DFT results

When Zr₄Zn₂N (Fd-3m) is calculated with r2SCAN, the shear modulus is 56 GPa and the Young's modulus is 147 GPa.
We ran r2SCAN, with independent particles on LaAg₁₀Al₂ (Fmmm) and found that its film's extinction coefficient k at 193 nm is 1.50 and its film's refractive index n at 193 nm is 0.99.